Simulation summary

- rhombohedral PbSnSe₂ (R3̄m), (112̄0) surface plane, slab thickness = 8.5 Å: optB88-vdW ionization potential (IP) 4.55 eV
- orthorhombic ordered Bi₂S₁.₅Se₁.₅ (Pmc2₁), (110) surface plane, slab thickness = 7.8 Å: HSEsol ionization potential (IP) 5.84 eV
- Ti₂TeSe₆, vanadium substitutional on Te in a sheet, site fraction 1/5: HISS (remark: doubtful) ionization potential (IP) 6.27 eV
- ScOBr (scandium oxybromide), Ti substitutional on Sc (TiSc) in a sheet, site fraction 1/8: r²SCAN ionization potential (IP) 5.29 eV
- tetragonal PH₄I (P4/nmm), 2D form, 3 layers thick: r2SCAN+D4 ionization potential (IP) 6.90 eV
- MgC2, (110) film, about 14 Å thick, with Si for the outermost C: TASK ionization potential (IP) 5.67 eV
- Cd3Zn2SeTe4 (I-4m2), (100) surface, 6.6 Å film: r²SCAN ionization potential (IP) 5.40 eV
- tetragonal KCdAs (P4/nmm), (100) surface plane, slab thickness = 9.0 Å: HSE ionization potential (IP) 3.46 eV